cadmium ferrite (CdFe2O4), cell and ions relaxed in r2SCAN+U | G0W0@r2SCAN | theoretical band gap: 2.83 eV; vs experimental value: band gap = 2.3 eV (n-type electrode)